{"compound": "AgAlSnS4", "space_group": "I-4", "method": "r2SCAN+rVV10", "elastic shear modulus [GPa]": 17, "Young's modulus [GPa]": 43}
{"compound": "Ba3Sc2WO9", "space_group": "P-3m1, no. 164", "method": "DFT-r2SCAN", "elastic shear modulus [GPa]": 90, "Young's modulus [GPa]": 223}